Computed values

CH3 adsorbed on Ru(10-15) precovered with 7.4 CH3 per nm², 1.35 nm² cell / rev-vdW-DF2 (remark: this method missed its lab check on clean surfaces) / adsorption energy (negative if bound): -1.70 eV / change in adsorption energy from the clean surface (positive if weaker): 0.93 eV
CH₃F adsorbed on the Ir(100) surface / optB88-vdW//rev-vdW-DF2 (remark: the same calculation in rev-vdW-DF2 missed its lab check) / adsorption energy (negative if bound): -0.29 eV / formation energy (against CH4(g), HF(g) and H2(g)): 0.79 eV
O₂ adsorbed on α-cristobalite SiO₂(101) with 4.9 Si-H per nm², coverage 0.61 per nm², intact / r2SCAN+rVV10 in VASP (remark: not checked against measurements; at best metastable, as a reacted form is lower in r2SCAN+rVV10) / adsorption energy (negative if bound): -0.14 eV
SiH₃Cl on N(CH₃)₂-precovered (4.0 nm⁻²) Si-terminated tetragonal MoSi₂(112), 1.24 nm² cell / optB88-vdW//rev-vdW-DF2 (remark: the same calculation in rev-vdW-DF2 missed its lab check on clean surfaces) / adsorption energy (negative if bound): -0.42 eV / change in adsorption energy from the clean surface (positive if weaker): -0.02 eV
XeF₂ bound to hydroxylated monoclinic HfO₂(001), areal density of bridging OH 7.6/nm², coverage 0.95 per nm², intact / HSE06-D3//r2SCAN+rVV10 (remark: not checked against measurements; at best metastable, as a reacted form is lower in r2SCAN+rVV10) / adsorption energy (negative if bound): -0.72 eV
Rh(hfac)(CO)2 adsorbed on Rh(111) precovered with 0.6 hfac per nm², 1.57 nm² cell, hfac: hexafluoroacetylacetonate / r2SCAN+rVV10//rev-vdW-DF2 (remark: the same calculation in rev-vdW-DF2 missed its lab check on clean surfaces; the slab's lower magnetic state isn't used) / adsorption energy (negative if bound): -4.13 eV / change in adsorption energy from the clean surface (positive if weaker): 0.12 eV
adsorbed CH₃ on iPr-dad-precovered (1.2 nm⁻²) Al/Ni-terminated NiAl(110), 1.64 nm² cell, iPr-dad: 1,4-diisopropyl-1,4-diazabutadiene / r2SCAN+rVV10//rev-vdW-DF2 (remark: the same calculation in rev-vdW-DF2 missed its lab check on clean surfaces) / adsorption energy (negative if bound): -1.67 eV
SiCl2F2 adsorbed on Ru/Si-terminated CsCl-type RuSi(110) precovered with 12.3 F per nm², 0.97 nm² cell / optB88-vdW//rev-vdW-DF2 (remark: the same calculation in rev-vdW-DF2 missed its lab check on clean surfaces; the surface itself rearranges; the layer rearranges into a lower form than its reference; the layer has a lower arrangement that the search missed; may include a further rebuilding of the surface) / adsorption energy (negative if bound): -0.63 eV / change in adsorption energy from the clean surface (positive if weaker): -0.21 eV